bixbyite indium(III) oxide, neutral indium-site vacancy (V<sub>In</sub>) (site 1 of 2), supercell of 40 atoms; DFT (PBEsol); mean outward displacement of first-shell atoms from the defect site 0.199 angstrom; maximum host-atom displacement Δr<sub>max</sub> 0.211 angstrom
CuGaAl (F-43m), neutral copper-site vacancy (V<sub>Cu</sub>), supercell of 24 atoms; DFT (r2SCAN); mean outward displacement of first-shell atoms from the defect site -0.067 angstrom; maximum host-atom displacement Δr<sub>max</sub> 0.089 angstrom
BiSb<sub>3</sub>Te<sub>6</sub> (Cm), neutral tellurium-site vacancy (V<sub>Te</sub>) (next to 1 Bi and 2 Sb), supercell of 30 atoms; r2SCAN+D3(BJ); mean outward displacement of first-shell atoms from the defect site -0.241 angstrom; maximum host-atom displacement Δr<sub>max</sub> 0.564 angstrom
WMoS2Se2 (P-6m2), neutral Mo-on-W antisite, 24-atom cell; PBE+D3(BJ); mean outward displacement of first-shell atoms from the defect site -0.004 angstrom; maximum host-atom displacement Δr<sub>max</sub> 0.005 angstrom
W<sub>2</sub>MoN<sub>3</sub> (R32), neutral nitrogen-site vacancy (V<sub>N</sub>), supercell of 24 atoms; DFT (PBEsol); mean outward displacement of first-shell atoms from the defect site -0.021 angstrom; maximum host-atom displacement Δr<sub>max</sub> 0.056 angstrom
Zn2STe (P-4m2), neutral S vacancy, 32-atom cell; DFT (PBE); mean outward displacement of first-shell atoms from the defect site 0.114 angstrom; maximum host-atom displacement Δr<sub>max</sub> 0.746 angstrom
Ti<sub>2</sub>AgIn (P4mm), neutral indium-on-titanium antisite defect (In<sub>Ti</sub>) (next to 2 Ag, 4 In and 8 Ti), supercell of 32 atoms; DFT (LDA); mean outward displacement of first-shell atoms from the defect site 0.038 angstrom; maximum host-atom displacement Δr<sub>max</sub> 0.101 angstrom
Pt<sub>2</sub>Ni<sub>2</sub>SiGe<sub>3</sub> (Pm), neutral germanium-on-nickel antisite defect (Ge<sub>Ni</sub>) (next to 4 Ge, 4 Pt and 2 Si), supercell of 32 atoms; DFT (r2SCAN); mean outward displacement of first-shell atoms from the defect site 0.106 angstrom; maximum host-atom displacement Δr<sub>max</sub> 0.409 angstrom
Hf<sub>3</sub>SSe<sub>5</sub> (Cm), neutral hafnium-site vacancy (V<sub>Hf</sub>) (next to 1 S and 5 Se), supercell of 27 atoms; PBE+D3(BJ); mean outward displacement of first-shell atoms from the defect site -0.051 angstrom; maximum host-atom displacement Δr<sub>max</sub> 0.210 angstrom
MgCdZn<sub>4</sub>O<sub>6</sub> (P3m1), neutral zinc-site vacancy (V<sub>Zn</sub>) (site 1 of 4), supercell of 36 atoms; DFT (PBE); mean outward displacement of first-shell atoms from the defect site 0.279 angstrom; maximum host-atom displacement Δr<sub>max</sub> 0.289 angstrom
KCl (Immm), neutral Cl vacancy, under -1% of biaxial strain in the (110) plane, 32-atom cell; DFT (PBEsol); mean outward displacement of first-shell atoms from the defect site 0.021 angstrom; maximum host-atom displacement Δr<sub>max</sub> 0.027 angstrom
InAlN2 (P3m1), neutral Al vacancy, under +1.6% of biaxial strain in the (0001) plane (on the ordered crystal's own axes), 36-atom cell; DFT (PBEsol); mean outward displacement of first-shell atoms from the defect site 0.412 angstrom; maximum host-atom displacement Δr<sub>max</sub> 0.448 angstrom
SrMn2As2 (P-3m1), neutral Mn vacancy, 30-atom cell; DFT (PBEsol) (remark: not the ground state); mean outward displacement of first-shell atoms from the defect site 0.045 angstrom; maximum host-atom displacement Δr<sub>max</sub> 0.105 angstrom
In<sub>2</sub>GaN<sub>3</sub> (P3m1), neutral nitrogen-site vacancy (V<sub>N</sub>) (site 5 of 6), supercell of 36 atoms; DFT (PBEsol); mean outward displacement of first-shell atoms from the defect site -0.090 angstrom; maximum host-atom displacement Δr<sub>max</sub> 0.135 angstrom
TaWS<sub>3</sub>Se (P3m1), neutral sulfur-site vacancy (V<sub>S</sub>) (site 1 of 3), supercell of 24 atoms; PBE+D3(BJ); mean outward displacement of first-shell atoms from the defect site -0.043 angstrom; maximum host-atom displacement Δr<sub>max</sub> 0.047 angstrom
ordered Hf<sub>0.6</sub>Zr<sub>0.4</sub>N (Immm), neutral zirconium-on-hafnium antisite defect (Zr<sub>Hf</sub>) (site 2 of 2), supercell of 30 atoms; DFT (PBEsol); mean outward displacement of first-shell atoms from the defect site 0.037 angstrom; maximum host-atom displacement Δr<sub>max</sub> 0.037 angstrom
Na<sub>6</sub>GeSe (P-6m2), neutral sodium-site vacancy (V<sub>Na</sub>) (11-fold site), supercell of 24 atoms; DFT (PBEsol); mean outward displacement of first-shell atoms from the defect site -0.281 angstrom; maximum host-atom displacement Δr<sub>max</sub> 0.942 angstrom
Ti<sub>2</sub>GaAs<sub>3</sub> (P-6m2), neutral titanium-on-gallium antisite defect (Ti<sub>Ga</sub>), supercell of 24 atoms; DFT (PBEsol); mean outward displacement of first-shell atoms from the defect site -0.074 angstrom; maximum host-atom displacement Δr<sub>max</sub> 0.141 angstrom
ZrTiS2Se2 (P3m1), neutral S vacancy (next to 3 Zr), under -3% of biaxial strain in the (0001) plane, 24-atom cell; PBE+D3(BJ); mean outward displacement of first-shell atoms from the defect site 0.024 angstrom; maximum host-atom displacement Δr<sub>max</sub> 0.042 angstrom
SnGeSiN<sub>4</sub> (Pm), neutral germanium-on-tin antisite defect (Ge<sub>Sn</sub>) (site 1 of 2), supercell of 28 atoms; DFT (PBEsol); mean outward displacement of first-shell atoms from the defect site -0.167 angstrom; maximum host-atom displacement Δr<sub>max</sub> 0.264 angstrom
HfZrGeTiO8 (I-4), neutral Ge vacancy, 60-atom cell; DFT (PBEsol); mean outward displacement of first-shell atoms from the defect site 0.204 angstrom; maximum host-atom displacement Δr<sub>max</sub> 0.281 angstrom
zirconium germanate (Cmmm), neutral germanium-site vacancy (V<sub>Ge</sub>), supercell of 24 atoms; DFT (PBEsol); mean outward displacement of first-shell atoms from the defect site 0.301 angstrom; maximum host-atom displacement Δr<sub>max</sub> 0.712 angstrom
BTO (Pm), neutral titanium-site vacancy (V<sub>Ti</sub>), supercell of 30 atoms; DFT (PBE); mean outward displacement of first-shell atoms from the defect site 0.217 angstrom; maximum host-atom displacement Δr<sub>max</sub> 0.403 angstrom
ordered Ga<sub>0.5</sub>Al<sub>0.5</sub>Sb (P3m1), neutral antimony-on-gallium antisite defect (Sb<sub>Ga</sub>) (site 2 of 3), supercell of 36 atoms; DFT (PBEsol); mean outward displacement of first-shell atoms from the defect site 0.269 angstrom; maximum host-atom displacement Δr<sub>max</sub> 0.280 angstrom
Mg<sub>2</sub>SnS<sub>3</sub> (Immm), neutral tin-site vacancy (V<sub>Sn</sub>), supercell of 30 atoms; DFT (r2SCAN); mean outward displacement of first-shell atoms from the defect site 0.037 angstrom; maximum host-atom displacement Δr<sub>max</sub> 0.188 angstrom
In<sub>2</sub>GaAs<sub>3</sub> (Cm), neutral arsenic-on-gallium antisite defect (As<sub>Ga</sub>), 30-atom supercell at -1% (001) epitaxial strain; DFT (PBE); mean outward displacement of first-shell atoms from the defect site 0.096 angstrom; maximum host-atom displacement Δr<sub>max</sub> 0.168 angstrom
ordered Mg<sub>0.5</sub>Zn<sub>0.5</sub>O (P3m1), neutral zinc-site vacancy (V<sub>Zn</sub>) (site 2 of 2), supercell of 32 atoms; DFT (PBE); mean outward displacement of first-shell atoms from the defect site 0.200 angstrom; maximum host-atom displacement Δr<sub>max</sub> 0.324 angstrom
TiSnS<sub>2</sub>Se<sub>2</sub> (P3m1), neutral selenium-site vacancy (V<sub>Se</sub>) (next to 3 Ti), supercell of 24 atoms; r2SCAN+D3(BJ); mean outward displacement of first-shell atoms from the defect site 0.257 angstrom; maximum host-atom displacement Δr<sub>max</sub> 0.288 angstrom
InGa<sub>7</sub>Se<sub>7</sub>S (P3m1), neutral selenium-site vacancy (V<sub>Se</sub>) (site 4 of 7), supercell of 48 atoms; PBE+D3(BJ); mean outward displacement of first-shell atoms from the defect site -0.367 angstrom; maximum host-atom displacement Δr<sub>max</sub> 0.369 angstrom
KMgBi (P4/nmm), neutral bismuth-site vacancy (V<sub>Bi</sub>), supercell of 24 atoms; DFT (r2SCAN); mean outward displacement of first-shell atoms from the defect site -0.100 angstrom; maximum host-atom displacement Δr<sub>max</sub> 0.107 angstrom
δ-Al<sub>3</sub>Ni<sub>2</sub> (P-3m1), neutral nickel-on-aluminum antisite defect (Ni<sub>Al</sub>) (6-fold site), supercell of 30 atoms; DFT (PBE); mean outward displacement of first-shell atoms from the defect site 0.022 angstrom; maximum host-atom displacement Δr<sub>max</sub> 0.104 angstrom
FeScO<sub>3</sub> (R32), neutral scandium-site vacancy (V<sub>Sc</sub>), supercell of 40 atoms; DFT (PBEsol); mean outward displacement of first-shell atoms from the defect site 0.182 angstrom; maximum host-atom displacement Δr<sub>max</sub> 0.349 angstrom